Relaxed structures from a DFT study of the reaction Si-C + CH3OH → Si-OCH3 + H-C of one molecule with one Si-C bond in amorphous silicon oxycarbide with 9% C and no H (modelled as Si42C10O64)

They can include metastable forms, forms that only their symmetry keeps from distorting, and reference structures, such as a clean host or a free molecule. Many lattices were held, and may come from another functional. Learned potentials proposed many of the starting structures, and made any amorphous part.

A cell of the film with the gas or its products, at a minimum along the reaction's path (11 C, 4 H, 65 O and 42 Si atoms), relaxed in r2SCAN+rVV10:
122
Lattice="11.4653 -0.0098 0.0348 -0.0104 11.7536 -0.1837 0.0364 -0.1831 11.8966" pbc="T T T"
Si 11.246 8.76 -0.084
O 1.112 7.827 -0.013
O 3.477 0.679 0.14
Si 8.204 8.576 0.114
O 0.141 10.324 0.056
Si 5.352 9.422 0.162
Si 2.603 3.896 0.252
Si 5.645 3.886 0.515
O 9.304 5.384 0.473
O 1.181 3.278 0.76
Si 8.773 3.912 0.901
C 9.825 8.229 1.04
O 3.953 9.159 1
C 6.934 9.471 1.139
C 3.952 3.874 1.51
Si 10.02 6.429 1.504
Si 0.39 10.912 1.533
C 7.931 1.063 1.609
C 0.313 5.815 1.614
Si 3.204 0.216 1.672
O 11.14 0.589 1.714
C 7.082 3.994 1.72
O 1.971 10.99 1.736
O 4.102 6.718 1.847
Si 0.214 3.899 1.935
Si 7.538 11.089 2.016
C 9.982 3.191 2.071
O 4.551 11.351 2.103
Si 9.81 1.311 2.265
O 6.746 6.76 2.346
Si 3.751 8.234 2.32
O 9.097 10.773 2.401
O 2.889 1.505 2.552
Si 6.811 8.362 2.59
O 11.321 9.832 2.646
Si 7.022 2.387 2.671
Si 3.928 5.34 2.675
Si 9.723 9.285 2.729
O 2.167 8.064 2.819
Si 3.964 2.632 2.949
Si 6.757 5.294 3.037
O 9.383 6.104 2.982
O 5.481 2.053 3.107
Si 1.274 6.651 3.06
O 8.25 8.595 3.299
O 0.884 3.505 3.386
C 5.214 8.883 3.44
O 6.691 11.24 3.442
O 5.247 4.944 3.52
Si 5.142 10.721 3.466
O 9.992 1.47 3.942
Si 9.501 3.052 3.88
C 2.541 5.628 3.926
O 7.878 2.794 4.016
O 0.086 6.686 4.225
O 3.314 3.096 4.392
Si 10.126 5.903 4.415
Si 1.949 3.994 4.507
O 7.446 5.361 4.513
O 10.023 9.189 4.513
H 0.48 9.877 4.708
O 4.162 11.146 4.701
O 10.064 4.297 4.776
H 9.35 8.641 4.964
O 4.666 6.905 5.076
Si 5.54 8.222 5.133
Si 3.158 6.529 5.424
C 11.133 9.522 5.375
O 9.355 6.695 5.596
O 7.012 7.736 5.617
Si 7.77 6.314 5.766
O 2.261 7.837 5.932
H 11.402 8.599 5.875
O 1.224 4.038 5.974
H 10.802 10.3 6.063
Si 4.252 10.604 6.232
O 5.075 9.217 6.295
O 3.496 5.652 6.763
O 2.835 10.23 6.938
O 5.21 -0.093 7.139
O 7.553 5.542 7.148
Si 2.2 8.769 7.309
Si 1.026 4.383 7.553
O 0.736 9.104 7.939
O 1.415 5.914 8.022
O 10.962 4.468 8.128
Si 3.001 6.244 8.199
O 10.462 7.19 8.248
O 2.035 3.392 8.367
O 3.089 7.86 8.368
Si 5.977 0.004 8.536
O 6.794 1.394 8.581
O 9.667 9.963 8.596
Si 7.556 5.314 8.748
Si 10.784 8.724 8.718
O 7.056 10.584 8.664
O 4.693 2.95 8.769
Si 10.547 5.762 9.096
O 7.118 3.838 9.18
Si 3.351 3.656 9.288
O 3.629 5.282 9.321
O 6.469 6.357 9.343
Si 6.141 2.606 9.444
O 8.995 5.509 9.44
O 4.724 0.156 9.579
Si 8.407 10.473 9.588
O 10.902 8.495 10.277
O 11.444 5.736 10.493
O 8.337 9.264 10.644
O 8.427 0.129 10.667
O 3.107 3.021 10.758
Si 6.19 6.554 10.926
O 5.316 7.923 11.07
Si 4.89 0.438 11.171
C 6.029 2.006 11.272
O 5.478 10.714 11.389
O 8.725 2.705 11.506
O 5.661 5.101 11.504
O 7.596 6.952 11.623
Si 7.824 1.334 11.659
O 2.355 5.256 11.661
Si 0.951 6.031 11.774

A cell of the film with the gas or its products, at a minimum along the reaction's path (11 C, 4 H, 65 O and 42 Si atoms), relaxed in r2SCAN+rVV10:
122
Lattice="11.4653 -0.0098 0.0348 -0.0104 11.7536 -0.1837 0.0364 -0.1831 11.8966" pbc="T T T"
O 1.133 7.794 -0.026
Si 8.235 8.539 0.13
O 0.179 10.298 0.089
O 3.493 0.633 0.168
Si 5.395 9.392 0.184
Si 2.623 3.864 0.255
Si 5.664 3.852 0.519
O 9.328 5.35 0.475
O 1.201 3.246 0.758
Si 8.794 3.879 0.896
C 9.86 8.201 1.031
O 3.995 9.127 1.015
C 6.979 9.435 1.168
C 3.974 3.833 1.511
Si 10.045 6.398 1.502
C 7.963 1.025 1.614
C 0.335 5.784 1.614
Si 0.429 10.861 1.572
Si 3.234 0.171 1.703
C 7.105 3.962 1.72
O 11.18 0.541 1.766
O 2.009 10.94 1.78
Si 0.237 3.871 1.934
O 4.147 6.68 1.853
Si 7.578 11.056 2.036
C 10.007 3.161 2.066
O 4.593 11.315 2.118
Si 9.844 1.288 2.27
Si 3.793 8.194 2.33
O 6.784 6.727 2.364
O 9.133 10.738 2.441
O 2.919 1.464 2.576
Si 6.866 8.325 2.623
Si 7.049 2.356 2.673
Si 3.951 5.301 2.674
O 11.365 9.766 2.676
O 2.208 8.024 2.812
Si 9.763 9.25 2.762
Si 3.991 2.598 2.959
Si 6.782 5.259 3.049
O 9.405 6.073 2.98
O 5.51 2.02 3.113
Si 1.295 6.626 3.057
O 8.317 8.54 3.341
O 0.904 3.458 3.381
O 5.27 4.899 3.518
C 5.258 8.846 3.459
Si 5.179 10.683 3.482
O 6.729 11.206 3.463
Si 9.524 3.043 3.877
C 2.554 5.584 3.912
O 10.014 1.46 3.951
O 7.903 2.775 4.015
O 0.106 6.677 4.215
O 3.336 3.065 4.401
Si 10.148 5.899 4.419
Si 1.963 3.953 4.503
O 7.461 5.337 4.529
O 10.103 9.286 4.586
O 4.182 11.106 4.702
O 10.092 4.284 4.769
H 10.601 11.306 4.752
O 4.679 6.856 5.065
H 9.377 8.909 5.113
H 0.435 10.143 5.134
Si 5.547 8.177 5.154
C 10.841 10.366 5.249
Si 3.163 6.493 5.399
O 9.378 6.666 5.61
O 7.018 7.704 5.655
Si 7.799 6.287 5.784
O 2.246 7.8 5.851
O 1.225 3.986 5.966
Si 4.217 10.548 6.229
O 5.036 9.159 6.311
H 10.513 10.388 6.285
O 3.475 5.641 6.758
O 2.77 10.191 6.879
O 5.146 11.597 6.986
O 7.588 5.508 7.165
Si 2.112 8.728 7.213
Si 1.009 4.332 7.543
O 0.606 9.038 7.743
O 1.371 5.874 7.991
O 10.951 4.397 8.142
Si 2.947 6.231 8.181
O 10.396 7.12 8.304
O 2.979 7.852 8.325
O 2.03 3.36 8.364
Si 5.939 -0.051 8.556
O 6.76 1.337 8.579
O 9.609 9.897 8.561
Si 10.743 8.67 8.674
O 7.017 10.529 8.689
O 4.687 2.935 8.77
Si 7.569 5.258 8.761
Si 10.539 5.686 9.121
O 7.113 3.781 9.164
Si 3.343 3.644 9.284
O 3.59 5.278 9.307
Si 6.128 2.561 9.442
O 6.495 6.315 9.356
O 8.997 5.403 9.487
O 4.7 0.113 9.612
Si 8.384 10.424 9.588
O 11.008 8.552 10.229
O 11.459 5.695 10.501
O 8.426 0.087 10.658
O 8.365 9.221 10.654
O 3.116 3 10.754
Si 6.217 6.522 10.938
O 5.357 7.901 11.08
Si 4.903 0.401 11.197
C 6.039 1.97 11.278
O 5.522 10.688 11.415
O 8.74 2.666 11.506
O 5.678 5.07 11.51
O 7.621 6.916 11.641
Si 7.838 1.295 11.659
O 2.38 5.229 11.676
Si 0.972 5.998 11.778
Si 11.317 8.56 11.787

A cell of the film with the gas or its products, at a minimum along the reaction's path (11 C, 4 H, 65 O and 42 Si atoms), relaxed in r2SCAN+rVV10:
122
Lattice="11.4653 -0.0098 0.0348 -0.0104 11.7536 -0.1837 0.0364 -0.1831 11.8966" pbc="T T T"
O 1.022 7.703 -0.103
Si 8.101 8.548 0.025
O 0.215 10.225 0.135
O 3.381 0.604 0.273
Si 2.477 3.816 0.289
Si 5.284 9.416 0.254
O 9.058 5.375 0.493
Si 5.512 3.908 0.569
O 1.096 3.123 0.794
Si 8.635 3.873 0.906
C 9.741 8.169 0.861
O 3.939 9.218 1.171
C 6.91 9.433 1.168
C 0.072 5.647 1.375
Si 9.888 6.378 1.467
C 7.809 1.075 1.588
C 3.818 3.925 1.563
Si 0.348 10.841 1.61
O 11.082 0.51 1.739
Si 3.14 0.184 1.827
C 6.964 3.989 1.754
Si 0.096 3.845 1.882
O 3.98 6.819 1.913
O 1.902 10.964 1.938
Si 7.463 11.104 1.947
C 9.878 3.121 2.039
H 0.782 6.181 2.023
Si 9.724 1.25 2.23
O 9.058 10.764 2.151
O 4.517 11.364 2.243
O 6.84 6.792 2.377
Si 9.635 9.247 2.376
Si 3.838 8.316 2.524
O 2.811 1.505 2.653
Si 6.907 2.386 2.695
Si 3.785 5.438 2.729
Si 6.926 8.38 2.681
O 11.176 9.697 2.654
Si 3.85 2.683 2.993
O 9.429 6.162 3.027
Si 6.698 5.318 3.056
O 5.367 2.094 3.161
O 0.835 3.692 3.341
O 2.428 8.432 3.332
O 8.444 8.657 3.344
O 6.733 11.254 3.44
O 5.166 5.072 3.505
C 5.357 8.871 3.57
Si 5.192 10.718 3.558
O 9.892 1.4 3.907
Si 9.415 2.988 3.857
O 7.793 2.756 4.025
C 2.569 5.808 4.118
O 3.205 3.227 4.396
O 0.139 6.515 4.355
Si 1.433 7.573 4.397
H 1.421 10.61 4.396
Si 1.852 4.168 4.507
O 7.398 5.371 4.52
Si 10.148 5.844 4.46
O 10.015 4.213 4.726
H 11.129 10.686 4.714
O 4.185 11.094 4.779
O 0.48 8.822 4.964
C 0.597 10.245 5.017
Si 5.696 8.249 5.267
O 4.919 6.867 5.389
Si 3.469 6.283 5.572
O 7.202 7.808 5.629
O 9.385 6.497 5.712
Si 7.787 6.299 5.787
O 1.137 4.033 5.974
O 2.36 7.614 5.962
H 0.751 10.571 6.044
Si 4.246 10.55 6.304
O 5.204 9.258 6.407
O 2.837 10.067 6.946
O 3.632 5.499 6.967
O 7.351 5.555 7.141
O 5.027 -0.044 7.246
Si 2.118 8.665 7.322
Si 0.897 4.373 7.536
O 0.622 9.012 7.804
O 10.813 4.507 8.032
O 1.368 5.89 7.952
Si 2.936 6.154 8.29
O 10.262 7.213 8.257
O 1.837 3.369 8.428
O 2.999 7.78 8.398
O 9.55 9.99 8.536
Si 5.835 0.005 8.621
Si 10.662 8.747 8.624
O 6.651 1.392 8.665
Si 7.339 5.322 8.733
O 6.926 10.584 8.668
O 4.502 2.881 8.786
Si 10.338 5.754 9.013
O 6.886 3.86 9.194
Si 3.167 3.572 9.35
O 6.253 6.367 9.344
O 8.802 5.481 9.39
Si 5.953 2.604 9.489
O 3.457 5.197 9.458
Si 8.302 10.484 9.545
O 4.601 0.104 9.692
O 10.94 8.652 10.177
O 11.275 5.709 10.365
O 8.242 9.251 10.578
O 8.31 0.123 10.66
O 2.986 2.899 10.812
Si 6.021 6.56 10.937
O 5.169 7.941 11.139
Si 4.777 0.419 11.275
C 5.879 2.014 11.322
O 8.582 2.708 11.481
O 5.437 10.722 11.507
Si 7.693 1.334 11.645
O 2.183 5.135 11.622
O 5.524 5.12 11.554
Si 0.782 5.918 11.64
O 7.459 6.948 11.561
Si 11.267 8.533 11.715

A cell of the film after the reaction (11 C, 4 H, 65 O and 42 Si atoms), relaxed in r2SCAN+rVV10:
122
Lattice="11.4653 -0.0098 0.0348 -0.0104 11.7536 -0.1837 0.0364 -0.1831 11.8966" pbc="T T T"
Si 8.088 8.557 -0.043
O 3.362 0.601 0.205
Si 2.515 3.836 0.225
Si 5.261 9.407 0.173
O 0.243 10.213 0.184
O 9.085 5.38 0.403
Si 5.539 3.897 0.49
O 1.123 3.135 0.691
Si 8.665 3.878 0.821
C 9.743 8.182 0.817
O 3.918 9.179 1.103
C 6.889 9.439 1.092
C 0.087 5.657 1.282
Si 9.906 6.388 1.38
C 7.831 1.088 1.514
C 3.859 3.884 1.495
O 11.133 0.517 1.734
C 6.999 3.996 1.671
Si 0.376 10.838 1.652
Si 3.158 0.155 1.759
Si 0.131 3.85 1.786
H 0.796 6.198 1.924
O 4.003 6.78 1.882
Si 7.469 11.109 1.85
C 9.913 3.128 1.956
O 9.069 10.767 2.013
O 1.937 10.938 1.963
O 4.563 11.342 2.12
Si 9.752 1.257 2.16
O 6.842 6.794 2.309
Si 9.633 9.266 2.317
Si 3.809 8.285 2.46
O 2.844 1.48 2.579
Si 6.947 2.396 2.616
Si 6.906 8.384 2.602
Si 3.837 5.376 2.66
O 11.153 9.742 2.735
Si 3.901 2.636 2.919
O 9.45 6.18 2.943
Si 6.74 5.317 2.989
O 5.419 2.059 3.081
O 0.898 3.685 3.231
O 2.341 8.329 3.215
O 8.424 8.686 3.27
O 5.218 4.995 3.432
O 6.764 11.23 3.354
C 5.339 8.857 3.506
Si 5.217 10.709 3.459
O 9.898 1.414 3.84
Si 9.447 3.005 3.774
O 7.823 2.799 3.947
C 2.664 5.695 4.101
O 0.172 6.583 4.204
O 3.264 3.136 4.342
Si 1.911 4.063 4.436
O 7.454 5.415 4.446
Si 10.191 5.853 4.357
Si 1.638 7.341 4.368
O 10.075 4.23 4.63
H 10.483 8.743 4.579
O 4.226 11.13 4.658
Si 5.728 8.238 5.209
O 5.151 6.742 5.253
Si 3.678 6.221 5.507
O 0.807 8.594 5.513
C 10.926 9.104 5.492
H 10.95 10.193 5.518
O 9.443 6.517 5.615
O 7.266 7.881 5.599
Si 7.83 6.347 5.718
O 2.71 7.606 5.721
O 1.128 3.89 5.856
Si 4.176 10.539 6.169
H 10.321 8.68 6.287
O 5.101 9.211 6.314
O 2.694 10.156 6.645
O 3.769 5.573 6.97
Si 1.864 8.788 6.97
O 7.431 5.589 7.076
O 4.953 -0.085 7.165
Si 0.894 4.361 7.386
O 1.349 5.917 7.568
O 10.826 4.539 7.931
O 0.58 9.301 7.881
Si 2.836 6.301 8.113
O 2.737 7.912 8.147
O 10.379 7.297 8.205
O 1.858 3.444 8.334
Si 5.756 0.038 8.529
O 6.554 1.439 8.534
O 9.477 10.036 8.495
Si 10.66 8.864 8.628
O 6.854 10.628 8.612
O 4.552 3.144 8.744
Si 7.415 5.339 8.67
Si 10.413 5.812 8.916
O 7.023 3.854 9.134
Si 3.158 3.747 9.273
O 8.874 5.575 9.318
O 6.29 6.345 9.278
Si 5.97 2.676 9.407
O 3.246 5.398 9.384
Si 8.227 10.506 9.487
O 4.537 0.171 9.611
O 11.401 5.717 10.235
O 10.821 8.732 10.196
O 8.157 9.264 10.511
O 8.271 0.142 10.59
O 3.002 3.001 10.706
Si 6.031 6.551 10.864
O 5.166 7.923 11.066
Si 4.753 0.427 11.195
C 5.884 2.029 11.241
O 8.602 2.711 11.402
O 5.389 10.704 11.394
O 5.522 5.105 11.467
O 7.461 6.943 11.511
Si 7.688 1.355 11.574
Si 0.837 5.941 11.562
O 2.257 5.195 11.664
O 1.065 7.548 11.709
Si 11.267 8.554 11.692

A cell of the film with the gas or its products, at a minimum along the reaction's path (11 C, 4 H, 65 O and 42 Si atoms), relaxed in r2SCAN+rVV10:
122
Lattice="11.4653 -0.0098 0.0348 -0.0104 11.7536 -0.1837 0.0364 -0.1831 11.8966" pbc="T T T"
Si 8.06 8.557 0.007
Si 5.239 9.425 0.148
O 3.284 0.565 0.173
Si 2.477 3.913 0.228
O 0.111 10.291 0.306
O 9.188 5.377 0.425
Si 5.502 3.899 0.49
O 1.053 3.293 0.721
Si 8.642 3.91 0.847
C 9.723 8.214 0.849
O 3.847 9.189 0.997
C 6.844 9.455 1.108
Si 9.914 6.427 1.433
C 3.825 3.886 1.489
C 7.803 1.105 1.56
C 0.199 5.838 1.567
Si 3.068 0.161 1.74
C 6.956 4.032 1.677
O 4.052 6.738 1.834
Si 0.294 10.843 1.8
O 11.094 0.548 1.918
Si 0.093 3.917 1.897
Si 7.415 11.122 1.897
C 9.867 3.189 2.019
O 1.878 10.931 2.028
O 9.004 10.769 2.109
O 4.479 11.371 2.097
Si 9.709 1.319 2.252
Si 3.682 8.248 2.311
O 6.725 6.815 2.382
Si 9.563 9.266 2.412
O 2.769 1.508 2.535
Si 6.889 2.424 2.626
Si 3.824 5.356 2.647
Si 6.797 8.409 2.627
O 2.084 8.071 2.759
Si 3.836 2.642 2.923
O 9.28 6.167 2.923
O 11.071 9.74 2.882
Si 6.664 5.324 3.025
Si 1.162 6.681 3.018
O 5.358 2.073 3.077
O 0.762 3.509 3.341
O 8.317 8.677 3.317
C 5.171 8.914 3.436
O 6.657 11.246 3.376
O 5.149 4.97 3.487
Si 5.095 10.747 3.455
Si 9.361 3.098 3.835
O 9.799 1.499 3.938
C 2.417 5.634 3.87
O 7.737 2.85 3.968
O 11.437 6.734 4.202
O 3.187 3.116 4.365
Si 10.011 5.972 4.372
Si 1.816 4.008 4.467
O 7.354 5.382 4.498
O 9.959 4.346 4.688
O 4.102 11.184 4.663
O 4.526 6.935 5.013
Si 5.42 8.238 5.135
Si 3.016 6.559 5.353
H 8.702 0.538 5.576
O 9.264 6.693 5.597
O 6.883 7.74 5.605
Si 7.683 6.341 5.757
O 2.091 7.863 5.767
O 1.069 4.049 5.925
Si 4.074 10.614 6.186
O 4.903 9.228 6.283
O 8.555 0.568 6.533
H 10.199 1.858 6.654
H 8.594 2.659 6.718
O 3.32 5.724 6.723
O 2.608 10.258 6.781
C 9.163 1.762 7.009
O 7.44 5.551 7.13
Si 1.921 8.812 7.106
O 4.953 -0.072 7.16
Si 0.831 4.411 7.496
O 0.401 9.123 7.574
O 1.188 5.959 7.919
H 9.175 1.722 8.101
O 10.771 4.495 8.092
Si 2.759 6.325 8.13
O 1.842 3.448 8.341
O 2.768 7.948 8.251
O 10.231 7.251 8.397
Si 5.747 0.012 8.538
O 9.427 9.996 8.501
O 6.558 1.4 8.588
Si 10.599 8.827 8.603
O 4.509 3.038 8.74
Si 7.401 5.303 8.725
O 6.803 10.579 8.67
Si 10.367 5.769 9.097
O 6.947 3.83 9.154
Si 3.159 3.734 9.254
O 3.385 5.374 9.272
O 6.308 6.353 9.305
Si 5.932 2.63 9.431
O 8.828 5.462 9.453
Si 8.2 10.486 9.508
O 4.506 0.161 9.605
O 11.038 8.906 10.138
O 11.301 5.746 10.469
O 8.194 9.244 10.548
O 8.243 0.128 10.623
O 2.954 3.058 10.718
Si 6.024 6.551 10.884
O 5.178 7.938 11.043
Si 4.702 0.422 11.192
C 5.844 2.019 11.268
O 8.568 2.717 11.444
O 5.38 10.727 11.395
O 5.486 5.105 11.464
Si 7.661 1.35 11.607
O 2.243 5.278 11.649
O 7.437 6.929 11.585
Si 0.834 6.041 11.729
Si 11.235 8.646 11.691
O 1.043 7.649 11.774

A cell of the film with the gas or its products, at a minimum along the reaction's path (11 C, 4 H, 65 O and 42 Si atoms), relaxed in r2SCAN+rVV10:
122
Lattice="11.4653 -0.0098 0.0348 -0.0104 11.7536 -0.1837 0.0364 -0.1831 11.8966" pbc="T T T"
Si 0.874 6.243 -0.059
O 1.083 7.856 -0.076
Si 8.163 8.549 0.027
Si 5.334 9.371 0.194
O 3.402 0.631 0.31
Si 2.565 3.908 0.35
O 0.146 10.326 0.421
O 9.162 5.371 0.592
Si 5.625 3.797 0.68
O 1.134 3.291 0.831
C 9.807 8.202 0.901
Si 8.692 3.881 1.035
O 3.953 9.183 1.069
C 6.941 9.397 1.124
C 8.079 0.899 1.415
Si 9.974 6.428 1.518
C 3.899 3.841 1.64
C 0.273 5.867 1.666
H 7.311 1.605 1.758
O 4.044 6.697 1.827
Si 3.154 0.184 1.861
Si 0.358 10.827 1.936
Si 7.548 11.01 1.918
C 7.036 3.912 1.971
Si 0.184 3.96 1.991
O 1.957 10.939 2.094
O 11.162 0.534 2.202
C 9.962 3.248 2.165
O 6.796 6.801 2.216
O 4.58 11.384 2.174
Si 3.749 8.207 2.348
O 9.103 10.685 2.283
Si 9.816 1.398 2.484
Si 9.653 9.189 2.511
Si 6.862 8.374 2.648
O 2.875 1.48 2.749
Si 3.878 5.363 2.727
O 2.158 8.122 2.789
O 9.38 6.219 3.035
O 11.176 9.653 2.973
Si 6.743 5.445 3.103
Si 1.241 6.763 3.1
Si 3.837 2.685 3.168
O 6.719 10.896 3.345
O 0.858 3.568 3.434
O 8.374 8.573 3.373
Si 6.92 2.699 3.469
C 5.198 8.779 3.51
Si 5.135 10.619 3.484
O 5.349 2.328 3.623
O 5.223 5.109 3.576
O 7.547 1.26 3.931
Si 9.584 3.346 4.018
C 2.489 5.704 3.976
O 9.994 1.754 4.157
O 0.061 6.994 4.221
O 7.992 3.551 4.399
Si 10.14 6.179 4.483
O 3.16 3.179 4.575
Si 1.827 4.103 4.613
O 7.318 5.866 4.552
O 4.183 11.152 4.697
O 10.273 4.585 4.821
C 7.559 0.937 5.333
O 4.696 6.88 5.326
Si 5.497 8.248 5.278
H 8.097 -0.005 5.446
Si 3.134 6.568 5.482
H 6.532 0.829 5.691
O 9.373 6.894 5.7
O 2.206 7.881 5.846
H 8.06 1.712 5.917
Si 7.787 6.59 5.896
O 6.986 7.999 5.878
O 1.102 4.127 6.071
Si 4.072 10.634 6.234
O 4.878 9.254 6.359
O 2.603 10.297 6.831
O 3.297 5.691 6.85
O 4.93 -0.059 7.245
O 7.573 5.671 7.201
Si 1.985 8.823 7.178
O 0.454 9.083 7.633
Si 0.898 4.448 7.65
O 1.231 5.993 8.119
O 10.838 4.487 8.241
Si 2.812 6.35 8.262
O 2.844 7.977 8.333
O 1.925 3.481 8.473
O 10.283 7.237 8.547
O 9.469 9.948 8.482
Si 5.746 -0.013 8.617
O 6.578 1.364 8.613
Si 10.665 8.811 8.68
O 6.839 10.563 8.699
O 4.595 3.071 8.849
Si 7.478 5.279 8.77
O 7.078 3.759 9.094
Si 10.416 5.753 9.241
Si 3.249 3.766 9.377
O 3.468 5.408 9.4
O 6.309 6.22 9.39
Si 6.027 2.618 9.486
Si 8.274 10.487 9.497
O 8.872 5.439 9.558
O 4.539 0.158 9.708
O 11.105 8.987 10.211
O 8.409 0.197 10.456
O 11.332 5.733 10.623
O 8.297 9.326 10.621
O 3.069 3.075 10.84
Si 6.136 6.47 10.98
O 5.254 7.838 11.151
Si 4.801 0.406 11.293
C 5.987 1.974 11.34
O 5.434 10.676 11.437
O 7.594 6.934 11.503
Si 7.854 1.308 11.559
O 8.647 2.755 11.577
O 5.704 5.02 11.659
O 2.311 5.272 11.766
Si 11.311 8.68 11.765

A cell of the film after the reaction (11 C, 4 H, 65 O and 42 Si atoms), relaxed in r2SCAN+rVV10:
122
Lattice="11.4653 -0.0098 0.0348 -0.0104 11.7536 -0.1837 0.0364 -0.1831 11.8966" pbc="T T T"
Si 11.241 8.882 -0.095
Si 0.855 6.257 -0.041
O 1.051 7.874 -0.049
Si 8.153 8.6 0.07
Si 5.35 9.401 0.239
O 3.382 0.623 0.299
Si 2.547 3.919 0.362
O 0.095 10.354 0.452
O 9.154 5.393 0.61
H 9.05 -0.01 0.684
Si 5.61 3.81 0.657
O 1.117 3.304 0.847
Si 8.691 3.89 1.024
C 9.78 8.249 0.96
O 3.955 9.171 1.086
C 8.384 0.685 1.239
C 6.951 9.428 1.196
Si 9.954 6.452 1.546
C 3.893 3.839 1.639
C 0.252 5.877 1.681
Si 3.13 0.177 1.848
O 4.039 6.68 1.84
C 7.028 3.897 1.925
Si 0.164 3.97 2.005
Si 0.36 10.81 1.977
Si 7.564 11.06 2.045
O 1.962 10.903 2.09
C 9.946 3.247 2.171
O 6.778 6.776 2.231
O 4.544 11.373 2.174
O 11.201 0.524 2.29
Si 3.738 8.188 2.357
Si 9.837 1.387 2.509
Si 9.623 9.211 2.609
O 2.851 1.477 2.731
Si 3.876 5.349 2.743
Si 6.845 8.351 2.675
O 9.056 10.722 2.654
O 2.147 8.106 2.8
O 11.185 9.626 2.999
Si 6.742 5.418 3.12
O 9.368 6.205 3.059
Si 1.229 6.75 3.116
Si 3.839 2.664 3.15
Si 6.916 2.673 3.35
O 0.836 3.579 3.449
O 8.345 8.516 3.42
O 6.625 10.92 3.397
C 5.168 8.757 3.526
Si 5.057 10.595 3.492
O 5.36 2.269 3.574
O 5.223 5.07 3.587
O 7.64 1.226 3.681
Si 9.557 3.346 4.019
C 2.485 5.693 3.99
O 10.02 1.778 4.183
O 0.053 6.965 4.248
O 7.94 3.496 4.357
Si 10.121 6.17 4.51
O 3.164 3.162 4.559
Si 1.828 4.089 4.619
O 7.319 5.836 4.571
O 4.094 11.116 4.699
O 10.214 4.576 4.857
C 7.625 0.889 5.114
H 8.169 -0.045 5.222
O 4.682 6.859 5.342
Si 5.468 8.236 5.292
H 6.59 0.776 5.441
Si 3.117 6.559 5.5
H 8.109 1.669 5.694
O 9.357 6.904 5.718
Si 7.771 6.587 5.908
O 2.188 7.874 5.868
O 6.96 7.989 5.884
O 1.095 4.114 6.075
Si 4.03 10.618 6.245
O 4.842 9.241 6.369
O 3.278 5.685 6.869
O 2.57 10.289 6.866
O 4.908 -0.066 7.229
O 7.564 5.675 7.219
Si 1.954 8.812 7.203
Si 0.875 4.445 7.652
O 0.424 9.076 7.663
O 1.204 5.991 8.119
O 10.816 4.489 8.248
Si 2.785 6.345 8.276
O 2.814 7.97 8.358
O 1.896 3.479 8.484
O 9.436 9.951 8.508
Si 5.721 -0.012 8.605
O 6.537 1.375 8.585
O 10.251 7.239 8.575
Si 10.631 8.814 8.71
O 6.809 10.561 8.691
Si 7.464 5.286 8.787
O 4.562 3.069 8.857
O 7.042 3.771 9.096
Si 10.398 5.751 9.257
Si 3.219 3.765 9.388
O 3.437 5.406 9.417
O 6.313 6.248 9.408
Si 6.001 2.619 9.477
Si 8.238 10.523 9.507
O 8.858 5.423 9.58
O 4.528 0.153 9.712
O 11.064 8.991 10.245
O 8.337 0.267 10.396
O 11.322 5.74 10.635
O 8.279 9.411 10.684
O 3.039 3.081 10.852
Si 6.151 6.503 10.998
O 5.28 7.876 11.178
Si 4.79 0.41 11.296
C 5.964 1.989 11.344
O 7.609 6.981 11.514
O 5.446 10.698 11.466
Si 7.823 1.35 11.571
O 8.627 2.791 11.557
O 5.704 5.051 11.666
O 2.294 5.287 11.787
